Calculated properties

Compound  Symmetry  Case  Theory  Remark  Result
NbRu3Ge2  P4/mmm  Ge_Nb^{×} defect, periodic cell with 24 atoms  LAK  -  density of states N(E) averaged over approximately E_F ± 0.4 eV 0.378 states/eV per atom
BaI4  P-1  -  PET-OMAD-S (machine-learned potential)  -  heat of formation -1.26 eV/atom
Ti6ZnAs2  P-62m  (10-10) surface, 5.9 Å film  HSE12s  doubtful: it includes the strain energy of another functional's geometry  γ_surf 2.18 J/m2
CsBaIrH6  F-43m  (110) surface, 11.7 Å film  WC  -  VBM depth below vacuum 4.05 eV